* Ba₂HfMnO₆ [Fm-3m, cubic]: MN15-L (remark: not the ground state) largest local spin magnetic moment μ_spin 3.384 Bohr magnetons
* CaNiO₂ [Cmcm, orthorhombic]: MS1 largest local spin magnetic moment μ_spin 0.000 Bohr magnetons
* GdScO₂ [R-3m, rhombohedral], pressurized to 4 GPa: hybrid DFT (HSE06) largest local spin magnetic moment μ_spin 6.842 Bohr magnetons
* PbMn₂I₆ [C2/m, monoclinic]: hybrid DFT (HSE06) largest local spin magnetic moment μ_spin 4.706 Bohr magnetons